formula & symmetry & case & method & remark & result \\
\hline
ZnCuYAs2 & P3m1 & (11-20) surface, ZnCuYAs2-terminated, with ZnCuYAs2 beneath & r2SCAN & - & surface formation energy 0.90 J/m^2 \\
W2Ag2O7 & P-1 & substitutional F on the O site (F_O), Wyckoff site 2i, x = 0.17, y = 0.51, z = 0.7 & r²SCAN with HSE06 band edges & further charges may be stable & unpaired-spin count for q = +1 0.00; unpaired-spin count for q = 0 1 \\